Simulation summary

Task: estimate the DFT (r2SCAN) result for a Hf2Y2O7/InGaAs2 stack (remark: a learned potential made the glass; this method failed its lab check).
Answer: insulator density 7.044 g/cm³ and insulator's optical permittivity 3.930

Q: What does DFT (r2SCAN) give for a Si0.6Mg0.4O1.16N0.29/single-layer MoS2 stack (remark: a learned potential made the glass; this method failed its lab check)?
A: The insulator density is 2.571 g/cm³ and the insulator's optical permittivity is 2.610.

Task: estimate the DFT (r2SCAN) result for amorphous B0.6Sc0.4O1.5 on monolayer WSe2 (remark: a learned potential made the glass; this method failed its lab check).
Answer: insulator density 2.461 g/cm³ and insulator's optical permittivity 2.789

Q: What does DFT (r2SCAN) give for a Be2Tm2O5/GaN stack (remark: a learned potential made the glass)?
A: The insulator density is 7.142 g/cm³ and the insulator's optical permittivity is 3.441.

Task: estimate the DFT (r2SCAN) result for an Al0.7Ti0.3O1.65/GaN stack (remark: a learned potential made the glass).
Answer: insulator density 3.057 g/cm³ and insulator's optical permittivity 3.242

Q: What does DFT (r2SCAN) give for an Al0.6Ti0.4O1.7/4H-SiC stack (remark: a learned potential made the glass)?
A: The insulator density is 3.096 g/cm³ and the insulator's optical permittivity is 3.406.

Task: estimate the DFT (r2SCAN) result for amorphous Ga0.9La0.1O1.5 on 4H-SiC (remark: a learned potential made the glass).
Answer: insulator density 5.070 g/cm³ and insulator's optical permittivity 3.441

Task: estimate the DFT (r2SCAN) result for a B0.6Dy0.4O0.91N0.39/4H-SiC stack (remark: a learned potential made the glass).
Answer: insulator density 5.282 g/cm³ and insulator's optical permittivity 3.423